Computed values

| formula | theory | shortest interatomic distance to Pt at the equilibrium adsorption site (lowest in energy) [angstrom] | vertical distance above the outermost atom of the clean surface, at the minimum-energy site [angstrom] | atoms-in-molecules (AIM) charge at the lowest-energy site [e] | absolute value of the Hirshfeld-projected spin moment on the adatom, most stable site [μB] | hcp versus fcc hollow energy difference, hcp minus fcc [eV] |
|---|---|---|---|---|---|---|
| single Ir atom adsorbed on Pt(111) | r²SCAN+rVV10 | 2.43 | 1.67 | 0.13 | 1.36 | 0.235 |